Calculated properties

TiSi₂ (titanium disilicide) (Cmcm, orthorhombic), N interstitial migration, highest saddle point for diffusion in the (010) plane, N coordinated by 3 Si and 1 Ti by DFT (r2SCAN) => shortest N-Si distance 1.71 Å, shortest N-Ti distance 2.01 Å, distance of N from the nearest ideal Si site 1.40 Å, length of N's hop 1.49 Å